First-principles data

ωB97M-V/SMD//B3LYP-D4 gives the second transition state in the aqueous cleavage of the Sn-N bond of Sn(OH)3-NHSn(OH)3 (a cluster model of the oxidised surface of a nitride of Sn) by HCl (3 further explicit waters, etchant at 1 mol/L, its parts already together, a path on which the metal first binds the new group; at this point: Sn-N breaks) a Sn-N WBO (bond to leaving group) of 0.07, a charge of the central Sn in Knizia's intrinsic atomic orbital scheme of 1.84 e and an intrinsic atomic orbital (IAO) charge of the departing nitrogen of -0.99 e.